Computed values

We ran r2SCAN-D4//ωB97X-D3(BJ) on the addition reaction RuOF4 + HF → Ru(OH)F5 in the gas phase (remark: not checked against measurements; spin-contaminated) and found that its enthalpy of reaction at 298 K is 24.2 kJ/mol.
When the gas-phase ligand exchange TaH3Cp2 + AlH3 → TaH4Cp + AlH2Cp is calculated with PBE0-D3(BJ)//ωB97X-D3(BJ) (remark: not checked against measurements), the enthalpy of reaction at 298 K is 188.0 kJ/mol.
We ran PW6B95-D3(BJ)//ωB97X-D3(BJ) on the homogeneous gas-phase protolytic reaction between RhClF5 and HCl producing RhCl2F4 and HF (remark: the same calculation in ωB97M-V missed its lab check on transition metals' reaction enthalpies; a species has a lower, rearranged form) and found that its enthalpy of reaction at 298 K is -98.6 kJ/mol.
When the gas-phase reaction MoH2Cp2 + Si(OCH3)(OSiH3)3 → MoH(OSi(OSiH3)3)Cp2 + CH4 (second reactant: a molecular model of a methoxy group; surface modeled: silica) is calculated with PW6B95-D3(BJ)//ωB97X-D3(BJ) (remark: not checked against measurements), the enthalpy of reaction at 298 K is -130.3 kJ/mol.